We ran r2SCAN meta-GGA on an In atom occupying a W lattice site (In_W) in inverse trirutile WV2O6 (1 in every 4 substituted) (remark: doubtful) and found that its ΔE_sub is 1.81 eV.